Compound; System; Theory; Remark; Shortest adsorbate–surface Si–H distance [Å]; Largest Δr(Si–H) upon adsorption [Å]
SiH2 adsorbed on H-terminated Si(100)-(2×1) with one H per dimer atom; intact molecule, surface coverage 0.85 nm^-2; r²SCAN+rVV10; at best metastable, as a reacted form is lower in r2SCAN+rVV10; 1.63; -0.007